1. PbCdSnTe3 [P3m1, #156], +1.2% biaxial strain parallel to (0001): DFT (PBEsol) atomic volume 30.7 Å³ per atom
2. CaZn [P4/mmm, #123]: optB88-vdW N(E) within ~0.4 eV of EF 0.636 states/eV per atom